Computed values

We ran GGA-PBE on a neutral Zr-site vacancy (VZr) in ordered Zr0.5Ti0.5O2 in I-4m2, tetragonal (biaxially strained by -1% in the (001) plane, cell of 30 atoms) and found that its net spin moment of the cell is 4 μB and its largest spin moment on one atom is 0.620 μB.

We ran r2SCAN+rVV10 on N substituting for O (next to 1 In and 3 Zn) in MgZn2In2O6 in R3m (16.7% N) (remark: doubtful: the moment doesn't fit the electron count, so bands are partly filled on this k-mesh) and found that its net spin moment of the cell is 0.801 μB and its largest spin moment on one atom is 0.319 μB.